According to DFT-r2SCAN, Ta2N3 (Ia-3, #206) has a cell volume per atom of 12 A^3/atom.

At the DFT-r2SCAN level, Ba4Sm2Cu5TaO14 (P4/mbm, #127) shows a D_calc of 7.16 g/cm3, an E_compound − E_competing phases of 0 meV atom⁻¹ and a Fermi-level density of states of 0.08 per eV per atom.